Calculated properties

DFT-LDA run on α-bismuth ferrite (remark: not the ground state) finished: total magnetic moment per atom = 0.83 Bohr magnetons per atom [experiment: BiFeO3 (perovskite): saturation moment per atom = 0.01 μB (in a saturating field, 5 K, weak ferromagnetism of canted antiferromagnet, epitaxial film, SQUID magnetometry)]
AM05 run on VMo3Co4Si4 (P-43m) finished: total magnetic moment per atom = 0.11 Bohr magnetons per atom
DFT (PBEsol) run on CoFe (Imma), (001) slab, 7.9-Å-thick slab finished: total magnetic moment per atom = 2.22 Bohr magnetons per atom
DFT (PBEsol) run on TiVO4 (Cmmm), (010) slab, 13.0-Å-thick slab finished: total magnetic moment per atom = 0.17 Bohr magnetons per atom
DFT (PBEsol) run on Fe2CoNi (Pmma), (100) slab, 5.3-Å-thick slab finished: total magnetic moment per atom = 2.00 Bohr magnetons per atom
DFT-LDA run on PtPdNi2 (Pmmm), (110) slab, 8.7-Å-thick slab finished: total magnetic moment per atom = 0.50 Bohr magnetons per atom
DFT (PBEsol) run on GdPt3 (Pm-3m) finished: total magnetic moment per atom = 1.76 Bohr magnetons per atom
DFT (PBEsol) run on Fe6CoNiB8 (C2) finished: total magnetic moment per atom = 0.45 Bohr magnetons per atom
PBE+U run on NaCrS2 (P-3m1), (11-20) surface, 7.0 Å film finished: total magnetic moment per atom = 0.75 Bohr magnetons per atom
DFT (PBE) run on Bh CoPt finished: total magnetic moment per atom = 1.10 Bohr magnetons per atom [experiment: CoPt (CuAu type, P4/mmm): saturation moment per atom = 1 μB (0 K, ordered state)]
DFT-LDA run on MnCuCdAl (P4mm) finished: total magnetic moment per atom = 0.70 Bohr magnetons per atom
r2SCAN meta-GGA run on KCuBi2O6 (R32) finished: total magnetic moment per atom = 0.03 Bohr magnetons per atom
DFT (PBE) run on NbMn (Cmmm), (010) surface, 11.3 Å film finished: total magnetic moment per atom = 0.42 Bohr magnetons per atom
DFT (PBE) run on Ni (nickel) finished: total magnetic moment per atom = 0.63 Bohr magnetons per atom [experiment: saturation moment per atom = 0.6 μB (bulk)]
HSEsol run on Co3ZnF8 (P2/m) finished: total magnetic moment per atom = 0.75 Bohr magnetons per atom
r2SCAN+rVV10 run on HfVS4, sheet finished: total magnetic moment per atom = 0.17 Bohr magnetons per atom
LAK run on MnVO3 (R3c) finished: total magnetic moment per atom = 1.20 Bohr magnetons per atom
DFT (PBE) run on hexagonal iron telluride, (10-10) slab, 3.6-Å-thick slab finished: total magnetic moment per atom = 1.21 Bohr magnetons per atom
DFT-LDA run on MnPSe3 (manganese phosphorus triselenide) (C2/m), isolated sheet, 1 monolayer finished: total magnetic moment per atom = 0.94 Bohr magnetons per atom
DFT (PBEsol) run on Sr2RuNbO6 (I4/m) finished: total magnetic moment per atom = 0.10 Bohr magnetons per atom
r2SCAN+D3(BJ)-ATM run on Li2VAlO4 (Pmmn), (100) surface, 8.1 Å film finished: total magnetic moment per atom = 0.25 Bohr magnetons per atom
PBEsol+U run on rutile vanadium dioxide (P42/mnm), (100) slab, 11.5-Å-thick slab finished: total magnetic moment per atom = 0.33 Bohr magnetons per atom
DFT (PBE) run on RhCo2 (P-3m1), (10-10) slab, 6.8-Å-thick slab finished: total magnetic moment per atom = 1.44 Bohr magnetons per atom
DFT (PBE) run on FePd (R-3m), (10-10) surface, 5.5 Å film finished: total magnetic moment per atom = 1.67 Bohr magnetons per atom